Calculated properties

Within PBEsol on r²SCAN geometries, the recoil ejection of O from the surface of amorphous HfO$_{2}$ with no surface termination (momentum imparted along the outward normal to O lying 2.20 Å below the uppermost atom and held to the surface by 4 O-Hf bonds, 1.19 nm² surface cell at 0 K) (remark: not checked against measurements; a learned potential made the glass) is found to have a single-point removal energy of neutral O with no geometry optimization of 9.69 eV.
The recoil ejection of GeCl from the surface of Ge(100)-(2×1) surface with all dimers doubly occupied by Cl (one per dimer atom) (50° off-normal (outward) kick at a random open azimuth on the entire GeCl unit, its Ge 2.03 Å under the highest atom and 3-fold Ge-Ge bonded to the surface, 1.28 nm² surface cell at 0 K) was studied in RPBE on r²SCAN geometries (remark: the same calculation in r2SCAN missed its lab check on differences between elements' cohesive energies), where its unrelaxed binding energy of GeCl (cost of removal as a neutral unit, all atoms fixed) equals 3.73 eV.